First-principles data

formula  space group  case  method  remark  result
gaseous Ga(EtCp)  -  name: (ethylcyclopentadienyl)gallium  binary-encounter-Bethe (BEB) theory on G0W0 levels//ωB97X-D3(BJ)  not checked against measurements  total ionisation cross section σ_ion for 10 eV electrons 0.770 Å²; total ionisation cross section σ_ion for 12 eV electrons 1.94 Å²; total ionisation cross section σ_ion for 15 eV electrons 4.37 Å²; total ionisation cross section σ_ion for 20 eV electrons 9.01 Å²; total ionisation cross section σ_ion for 30 eV electrons 15.5 Å²; total ionisation cross section σ_ion for 50 eV electrons 20.5 Å²
bare Cu(111) surface  -  surface Cu atom (bonded to 9 Cu, and to N of the adsorbate; 0.1 Å above the adsorbate-free surface's top heavy atom; one of 3 alike) beside the adsorbed product of the step NMe2* → NMe* + CH3* (earlier: NMe2 is adsorbed alone), surface coverage 1.14 nm⁻²  r2SCAN ΔSCF on r2SCAN+rVV10 geometries  its lab check passed, but had no case like this; the product may have lower forms  Cu 2p3/2 core-level binding energy relative to E_F (calibrated against one experimental peak) 932.57 eV; ΔBE(Cu 2p3/2) vs. the substrate peak -0.23 eV; initial-state contribution to the Cu 2p3/2 core-level shift relative to the substrate peak 0.02 eV; final-state component of the Cu 2p3/2 CLS (referenced to the substrate line) -0.25 eV
a-TiSi2O6  -  one H2O molecule, at the minimum-energy site of one simulation cell, centre 2.32 Å from the closest atom of the guest-free glass, closest contact H···O = 1.58 Å  PBE0-D3(BJ) on r2SCAN+rVV10 geometries  not checked against measurements; a learned potential made the glass  E(host + dissolved gas) − E(host) − E(free gas) -1.03 eV
amorphous In-Ga-Zn oxide (In:Ga:Zn = 3:1:1)  -  O atom (bonded to 3 In; 2.96 Å from the defect) at an O vacancy holding one H (charge +1; as H on metal; the missing O was bonded to 2 In and 2 Zn; nearest metals Zn at 1.7 Å, Zn at 1.8 Å, In at 2.5 Å, In at 2.7 Å and Zn at 3.6 Å)  HSE06 on r2SCAN geometries  such values missed their lab check; a learned potential made the glass  ¹⁷O quadrupolar coupling constant C_Q 5.56 MHz
gas-phase dissociative ionization e⁻ + P(NMe2)3 → P(NMe2)2 + NMe2⁺ (rearranged) + 2 e⁻  -  -  ωB97M-V//ωB97X-D3(BJ)  not checked against measurements  thermochemical threshold at 0 K 8.73 eV
gas-phase protolysis of SiI2(CH3)(N(CH3)2) by HI to SiI3N(CH3)2 + CH4  -  -  transition-state theory with Eckart tunneling on r2SCAN-D4//ωB97X-D3(BJ)  the same calculation in ωB97M-V missed its lab check on rates  base-10 logarithm of the limiting high-pressure rate constant k_∞ in cm³ molecule⁻¹ s⁻¹ at 100 °C -39.2; base-10 logarithm of the limiting high-pressure rate constant k_∞ in cm³ molecule⁻¹ s⁻¹ at 200 °C -33.9; base-10 logarithm of the limiting high-pressure rate constant k_∞ in cm³ molecule⁻¹ s⁻¹ at 300 °C -30.4; base-10 logarithm of the limiting high-pressure rate constant k_∞ in cm³ molecule⁻¹ s⁻¹ at 400 °C -28.0
a bilayer of ZrSSe (Se-Zr-S from the bottom) on HfSe2 in AbC CaB stacking  -  sites lettered from the bottom, anions in capitals, strained to a common lattice  optB86b-vdW  not checked against measurements  change in electrostatic potential from the bottom vacuum to the top vacuum 8.5 mV
diamond-cubic Ge  -  Au substitutional (AuGe), at the measured lattice, charge 0, spin 1/2, about Cs symmetry, nucleus: Ge with 4 Ge at 2.44 to 2.45 Å, 4.0 Å from the atom with the most spin, mean of 2 alike  r2SCAN on HSE06 geometries  sensitive to the k-mesh  net spin within the atom's Voronoi cell 0.017 electrons
initially bare ZrN(100), after adsorbing 4.8 F per nm²  -  reaction F(g) → F(surface), 0.84 nm² cell  rev-vdW-DF2//r2SCAN+rVV10  not checked against measurements  mean energy change of the reaction on going from zero to this coverage -5.99 eV
β-Ga2O3  C2/m, No. 12  defect pair of a Be-for-Ga substitution and a S-for-O substitution (BeGa–SO), ground-state structure at each charge state q  HSE06  not checked against measurements  trap level E_t − E_v (−/+) 2.09 eV; shift per unit pressure of the (+1/-1) defect level measured from the valence band edge, E_T − E_V 4 meV/GPa; d[E_C − ε(+1/-1)]/dP 43 meV/GPa
dissociation of adsorbed Si2H6 into SiH3SiH2* and H* on Si-terminated CoSi2(111) bearing 0.7 ⁱPr-DAD per nm²  -  1.49 nm² cell, iPr-dad: 1,4-diisopropyl-1,4-diazabutadiene  RPBE//rev-vdW-DF2  the reactant is unbound in this method, so this means little  E_TS − E_IS, with the adsorbed reactant as initial state 0.61 eV
monoclinic ZrO2  P21/c, No. 14  Os-for-Zr substitution (OsZr), charge 0, spin 1, about C1 symmetry, nucleus: Zr with 7 O at 2.05 to 2.26 Å, 3.19 Å from the atom with the most spin  PBEsol on HSE06 geometries  -  net spin within the atom's Voronoi cell 0.005 electrons